DFT results

Calculations on triclinic TlNpH2Cl8 (P-1) with r²SCAN+rVV10 yield an atomic volume of 24.8 Å³ per atom. With r²SCAN+rVV10, we obtain for KAgBiCl6 (C2) an electron effective mass me* along the b direction of 9.5 mₑ, an electron mass 8° off the [101] direction of 12 mₑ and an electron mass 13° off the [10−1] direction of 24 mₑ. With DFT (r2SCAN), we obtain for tetragonal MnCoGa2 (P4/mmm) a d ln μ/d ln V of the magnetic moment μ of 1.84 and a bulk modulus B of 116 GPa. Calculations on tetragonal MgNbNi6 (P4/mmm) with DFT (r2SCAN) yield an atomic volume of 11.8 Å³ per atom. Calculations on BaLa2In3 (P4/mmm) with DFT (r2SCAN) yield a real permittivity ε′ at 633 nm of -5.0 and an Im(ε) at 633 nm of 22. Calculations on tetragonal SrMgPdSi2 (I-4m2) with DFT (r2SCAN) yield an average interband ε₂ between 800 and 2500 nm of 19. With r²SCAN+rVV10, we obtain for triclinic C12H30O24Sm2 (P-1) a shear modulus of 9.3 GPa, an E of 24.5 GPa, a lateral contraction ratio ν of 0.31, a crystallographic density Dx of 2.23 g/cm^3, a bulk modulus B of 20.0 GPa and an AU of 1.4. Calculations on trigonal Sc2HfRu3 (P-3m1) with DFT (r2SCAN) yield a CIELAB lightness L* of 73, a CIELAB a* (+ red, − green) of -5, a CIELAB b* (+ yellow, − blue) of 3 and a C*ab of 6.